First-principles data

1. Co [P63/mmc], cleavage through a sheet of interstitial He in the (0001) plane, 4.78 He per nm² or 1 per 4 primitive cells of the plane, neutral cell, cut between atomic planes 1.98 Å apart: r2SCAN on rescaled PBEsol geometries (remark: not checked against measurements) change in unrelaxed cleavage energy per He atom with respect to the pristine crystal -2.00 eV, σ_max of the rigid traction–separation curve (estimated at the PBEsol peak position) 22.0 GPa, relative change in peak traction with respect to the pure crystal, estimated at the PBEsol peak opening -36.7 %
2. Cu [Fm-3m], cleavage through a sheet of interstitial He in the (100) plane, 3.92 He per nm² or 1 per 4 primitive cells of the plane, neutral cell, cut between atomic planes 1.79 Å apart: PBEsol on rescaled r2SCAN geometries (remark: not checked against measurements) change in unrelaxed cleavage energy per He atom with respect to the pristine crystal -2.38 eV, critical stress σc for rigid cleavage, estimated at the r²SCAN peak-stress opening 14.1 GPa, peak traction change Δσ_max/σ_max,0 relative to the pure crystal (estimated at the r²SCAN peak opening) -43.3 %